DFT results

When the initially clean (010) facet of α-phase MoO3 with HCl adsorbed to a surface density of 3.1 × 10¹⁴ molecules/cm² (1.29 nm² supercell) is calculated with r2SCAN+rVV10 (remark: a rebuilt layer, which a real surface needn't reach; the slab may be too thin), the mean net atomic charge (Bader) of added Cl with 1 Mo neighbors is -0.46 e and the r(Cl-Mo), average bond length for added Cl atoms bonded to 1 Mo is 2.373 Å.
We ran LAK on r2SCAN geometries on an O atom (neighbours Ga at 1.85 Å (which has 5 O), In at 2.17 Å (6 O), In at 2.23 Å (7 O), Zn at 2.46 Å (5 O); 2.44 Å from the defect) at interstitial H (charge -1; as H on metal; nearest metals Zn at 1.6 Å, In at 1.9 Å, Ga at 2.8 Å, In at 2.9 Å and Ga at 3.0 Å) in amorphous In-Ga-Zn oxide (In:Ga:Zn = 4:1:1) (remark: such values missed their lab check; a learned potential made the glass; usually not the lowest form at this charge; includes a lasting rearrangement of the glass) and found that its ¹⁷O quadrupolar coupling constant C_Q is 3.40 MHz and its η (EFG) is 0.16.
When the electron-induced ion-pair dissociation of gaseous Cr(CO)4(PH3) into PH3⁺ and Cr(CO)4⁻ is calculated with ωB97M-V//ωB97X-D3(BJ) (remark: not checked against measurements), the Eth (thermochemical, 0 K) is 9.61 eV.
When Pt(CH2CHCH2)2 adsorbed on Si-terminated PtSi(011) (axes b < a < c) precovered with 15.8 Si per nm² (1.58 nm² cell) is calculated with optB88-vdW//rev-vdW-DF2 (remark: the same calculation in rev-vdW-DF2 missed its lab check on clean surfaces; the surface itself rearranges; the search may have missed a lower arrangement of the layer), the binding energy to the surface (negative if bound) is -3.15 eV.
When the Mn_Ga–S_N pair in alpha-gallium(III) nitride (charge 0, Cs symmetry, local vibrational mode: the 2nd highest of 3, in a phonon gap) is calculated with DFT-r2SCAN (remark: its lab check passed, but had no case like this), the harmonic isotope shift for ³²S → ³⁴S at the S atom of the defect is -9.2 1/cm.
When an added C atom (bonded to 3 H at 1.08 to 1.09 Å and 1 Si at 1.86 Å; 0.3 Å into the amorphous SiO2 from the Si0.75Ge0.25/SiO2 interface at the channel's upper face) at a Si dangling bond (backed by one Ge, one O and one Si) with added CH3 (charge 0; 0.2 Å into the amorphous SiO2 from the Si0.75Ge0.25/SiO2 interface at the channel's upper face) in a stack of HfO2/SiO2 gate stack on Si0.75Ge0.25(001) biaxially strained to Si is calculated with HSE06 ΔSCF (remark: atoms' shifts narrowly missed their lab check; one small model of the interface; the alloy is an ordered stand-in), the C 1s BE referenced to the Si0.75Ge0.25 VBM (calibrated to a single experimental peak) is 283.29 eV.
We ran DFT-r2SCAN on an O atom (bonded to 3 Ga; 2.75 Å from the defect) at an O vacancy holding one H (charge -1; as H on metal; the missing O was bonded to 1 In and 2 Ga; nearest metals In at 1.8 Å, Ga at 1.8 Å, Ga at 2.4 Å, Ga at 3.2 Å and Ga at 3.3 Å) in amorphous 1:4:1 indium-gallium-zinc oxide (remark: not checked against measurements; a learned potential made the glass; metals trap two of the electrons, and in HSE06 such forms are almost never as stable as charge +1; without the cell's charged background, about 0.2 eV higher per unit of positive charge; with the core hole its sign may differ) and found that its initial-state ΔBE(O 1s) vs. the O mean in the defect-free film is -0.53 eV and its initial-state O 1s core-level binding energy shift relative to the same atom in the defect-free structure is 0.12 eV.
We ran PBE0-D3(BJ)/SMD//B3LYP-D4 on the aqueous cleavage of the Hf-O bond of Hf(OH)3-OAl(OH)2(H2O) (a cluster model of doped or mixed HfO2) by water (3 extra explicit H2O, pure water, hydrolysis reaction) (remark: this method missed its lab check; the change with temperature is unreliable; the metal has fewer neighbors than in many solids, so may react far more easily than its film; the metal may hold too few waters; ωB97M-V's barriers on metals are below measured ones; forms with a further bridge, which can be much lower, were left out) and found that its log10 of the Eyring rate constant per bond (s⁻¹) in pure water at 80 °C is 4.1 and its log10 of the Eyring rate constant per bond (s⁻¹) in pure water at 160 °C is 5.4.
When the reaction Si-H* + Y(MeCp)3 → Si-Y(MeCp)2* + MeCpH (ligand exchange on a hydrogen-ended surface) on Si(100)-(2×1) with a monolayer of hydrogen (one H on every dimerized Si) (cell area 1.18 nm²) is calculated with r2SCAN+rVV10, the TS bond length of the new H-C bond is 1.28 Å, the TS bond length of the new Y-Si bond is 3.45 Å, the TS bond length of the scissile Si-H bond is 2.05 Å, the Y-C distance at the transition state (a bond that the reaction breaks, shortest of 5) is 2.76 Å and the Y-C distance at the transition state (a bond that the reaction breaks, longest of 5) is 2.98 Å.
When the Ga vacancy sitting at the Ga core of the perfect 60° dislocation in gallium(III) arsenide (GaAs) (F-43m, cubic) (Burgers vector 1/2⟨110⟩, line along ⟨110⟩, glide plane (111), core structure: glide set, with a 5/7 ring and a single period, one defect per 16.0 Å of line) is calculated with HSE06 on r2SCAN geometries (remark: not checked against measurements; includes the potential of a charged line, which depends on the cell), the ε(0/-1) − E_VBM,bulk at the core is 0.40 eV.
We ran rev-vdW-DF2 on atomic I adsorbed on Ru(0001) precovered with 1.3 hfac per nm² (1.59 nm² cell, hfac: hexafluoroacetylacetonate) (remark: this method missed its lab check on clean surfaces; the clean surface's cell may differ in width) and found that its change in adsorption energy relative to the clean surface (positive = weaker binding) is -0.03 eV.
We ran r2SCAN+rVV10 on a loss peak (mostly the O-H stretch of hydrogen-bonded OH bonded to Si) in the infrared difference spectrum (after less before, reacting groups only, field normal to the surface, 20 cm-1 line width) of the step O-MoCl4* + N2H4 → O-MoCl3(NHNH2)* + HCl (earlier: MoCl5 binds at O-H and loses Cl as HCl) on hydroxylated α-cristobalite SiO2(101) (single silanols, 4.9 OH/nm²) (1.6 nm² surface cell) (remark: such values missed their lab check in r2SCAN+rVV10; the product may have lower forms) and found that its harmonic vibrational frequency is 3635 1/cm.
We ran HSE06 ΔSCF on r2SCAN+rVV10 geometries on a surface Hf atom (bonded to 6 O, and to Cl of the adsorbate; 1.1 Å below the adsorbate-free surface's top heavy atom) beside the adsorbed product of the step O-H* + AlCl3 → O-AlCl2* + HCl on hydroxylated monoclinic HfO2(001), with 7.6 bridging OH per nm² (coverage 0.95 per nm²) (remark: its lab check passed, but had no case like this; the product may have lower forms; less sure for a transition metal in a compound) and found that its Hf 4f7/2 binding energy shift relative to the substrate peak is 0.02 eV.
We ran r2SCAN+rVV10 on one Pb atom on free-standing graphene with a divacancy whose 4 rim atoms are replaced by N and O in turn (at the transition state for passing through) and found that its distance from the sheet's mid-plane is 0.26 Å, its atoms-in-molecules (AIM) charge on Pb is 1.27 e, its m_Hirshfeld(Pb) is 0.00 Bohr magnetons, its total spin moment of the cell is 0.0 Bohr magnetons, its shortest Pb-N distance is 2.27 Å and its shortest Pb-C distance is 2.34 Å.
When Pd6 cluster on freestanding monolayer MoS2 with one in 16 top S atoms missing (most stable configuration found, no reaction with the surface) is calculated with r2SCAN+rVV10 (remark: this method missed its lab check; each separated part has a vacancy of its own), the −E_form per atom of the adsorbed cluster, relative to isolated adatoms (positive = stable) is -1.13 eV, the energy to remove one atom from the cluster as an isolated adatom is -0.53 eV, the E_4 + E_2 − EN (adsorbed clusters, N the total number of atoms) is -0.12 eV and the E_3 + E_3 − EN (adsorbed clusters, N the total number of atoms) is 0.11 eV.
When a vacancy of Se in zinc-blende ZnSe (F-43m) (in its lowest form at each charge) is calculated with DFT-HSE06 (remark: not checked against measurements), the charge-state +2 relaxation volume, Fermi level pinned to the valence band edge is 24.6 Å^3, the ΔV_rel (q = +2, EF = EC) is 47.7 Å^3, the strain derivative of the defect formation energy, dE_f/dε, for biaxial tension in the (001) plane, q = +2, EF at the VBM is -81 meV/% and the strain derivative of the defect formation energy under uniaxial tension along [110], charge state +2, Fermi level at the VBM is -41 meV/%.